Relaxed structures from a DFT study of the gas-phase ligand exchange Rh(acac)(cod) + SiH3N(CH3)2 → Rh(N(CH3)2)(cod) + SiH3OC(CH3)(CHC(CH3)(O)); acac: acetylacetonate, cod: 1,5-cyclooctadiene

They can include metastable forms and fragments. Learned potentials proposed many of the starting structures.

The products' complex (15 C, 28 H, 1 N, 2 O, 1 Rh and 1 Si atoms, singlet), relaxed in ωB97X-D3(BJ):
48
pbc="F F F"
Rh 1.092 -0.066 -0.489
C -3.837 -3.214 0.29
H -3.513 -4.142 0.785
H -4.93 -3.129 0.336
H -3.515 -3.275 -0.761
C -3.14 -2.047 0.937
O -1.873 -2.122 0.998
C -3.885 -0.972 1.464
H -4.97 -0.986 1.367
C -3.292 0.004 2.271
C -4.13 1.002 3.021
H -5.205 0.853 2.86
H -3.846 2.017 2.7
H -3.903 0.924 4.096
O -2.027 0.101 2.459
C 2.668 1.332 -0.948
H 2.866 1.87 -0.014
C 1.513 1.683 -1.649
H 0.895 2.483 -1.228
C 1.235 1.383 -3.108
H 1.754 2.112 -3.758
H 0.157 1.538 -3.271
C 1.597 -0.057 -3.506
H 2.643 -0.118 -3.844
H 0.987 -0.358 -4.372
C 1.367 -1.038 -2.364
H 0.513 -1.714 -2.486
C 2.365 -1.433 -1.461
H 2.238 -2.401 -0.963
C 3.784 -0.902 -1.431
H 4.219 -1.193 -0.462
H 4.4 -1.396 -2.207
C 3.864 0.63 -1.573
H 3.95 0.92 -2.631
H 4.785 0.99 -1.089
C -0.229 2.185 1.18
H -0.695 2.497 2.132
H -1.006 2.172 0.403
H 0.532 2.938 0.91
N 0.364 0.86 1.305
C 1.378 0.849 2.358
H 2.188 1.563 2.129
H 0.939 1.125 3.334
H 1.813 -0.156 2.448
Si -0.793 -0.587 1.266
H -1.542 0.021 0.1
H 0.305 -1.402 0.138
H -0.079 -1.344 2.327
